We ran DD-RSH-CAM on the point defect Mn$_\text{i}$ in rhombohedral aluminum fluoride and found that its distance between Mn and its nearest neighbor F in the +2 charge state is 2.12 Å, its distance between Mn and its nearest neighbor F in the +1 charge state is 2.29 Å, its distance between Mn and its nearest neighbor F in the -1 charge state is 1.97 Å and its distance between Mn and its nearest neighbor F in the -3 charge state is 2.08 Å.